DFT results

an O vacancy in amorphous Ga-Zn oxide (Ga:Zn = 1:5) (150-atom sample no. 6) was studied in r2SCAN (remark: a learned potential made the glass; not checked against measurements; corrected for the glass's own relaxation), where its long-range diffusion barrier relative to the most stable site, q = +2 equals 1.57 eV.